DFT results

| compound | symmetry | theory | remark | result |
|---|---|---|---|---|
| tetragonal BaMn₂Pb₂ | I4/mmm | r²SCAN | - | electronic density of states near the Fermi level (within about 0.2 eV) 0.265 states/eV per atom; largest local spin magnetic moment μ_spin 4.155 Bohr magnetons |
| tetragonal AgAl₅In | P4/mmm | HSE | - | electronic density of states near the Fermi level (within about 0.2 eV) 0.290 states/eV per atom |
| tetragonal CdFe₂Ti | P4/mmm | WC | doubtful | electronic density of states near the Fermi level (within about 0.2 eV) 1.119 states/eV per atom; mean carrier speed at the Fermi energy 1.965 10⁵ m/s; spin polarization around the Fermi energy -40.37 %; largest local spin magnetic moment μ_spin 1.978 Bohr magnetons |
| rhombohedral C₃Ga₂Nb₅ | R-3m | GGA-PBEsol | - | electronic density of states near the Fermi level (within about 0.2 eV) 0.334 states/eV per atom |